Formula & Space group & Case & Method & Remark & Result \\
\hline
MoGe2 & Pnma & (001) surface, 17.1 Å film & GGA-PBEsol & - & E$_{surf}$ 2.44 J/m^2 \\
B2 iron rhodium(110) slab & - & 12.8 Å slab & optB88-vdW & doubtful: it includes the strain energy of another functional's geometry & E$_{surf}$ 2.21 J/m^2 \\
RuCo$_{2}$Ni$_{2}$ & R$\bar{3}$m & - & r²SCAN & - & average DOS within approximately ±0.4 eV of the Fermi level 1.125 states/eV per atom; spin polarization around the Fermi energy -41.84 %; largest atomic spin magnetic moment 1.994 μ_B \\
Ti$_{2}$Pt$_{2}$GeSi(11$\bar{2}$0) slab & R3m & 8.3 Å slab & GGA-PBE & - & electron affinity (EA) 3.96 eV \\
CoNi$_{2}$Al$_{3}$(10$\bar{1}$0) slab & P$\bar{3}$m1 & 3.5 Å slab & GGA-PBEsol & - & E$_{surf}$ 2.30 J/m^2 \\
SrGa$_{4}$(100) slab & I4/mmm & 4.4 Å slab & PBE+D3(BJ) & doubtful: it includes the strain energy of another functional's geometry & E$_{surf}$ 0.92 J/m^2 \\
HfNb$_{2}$VO$_{8}$ & Pmmm & - & PET-OMat-S (machine-learned potential) & - & bulk elastic modulus 203 GPa \\
Mg$_{2}$SnZrO$_{6}$ & I4/m & - & rigid-ion Morse (force field) & - & V/N 12.4 Å³ per atom \\
TaNb2Co8Al & Cm & - & MACE-MPA-0 (machine-learned potential) & - & bulk elastic modulus 226 GPa \\
TiSnS$_{2}$Se$_{2}$ & C2/m & 2D form, 1L nanosheet & r²SCAN & - & average DOS within approximately ±0.2 eV of the Fermi level 0.181 states/eV per atom \\
O3-NaScO$_{2}$(11$\bar{2}$0) slab & - & 6.3 Å slab & GGA-PBEsol & - & electron affinity (EA) 1.53 eV \\
Bi$_{2}$GaSbS$_{6}$ & - & 2D form & r²SCAN & doubtful & electron affinity (EA) 4.95 eV \\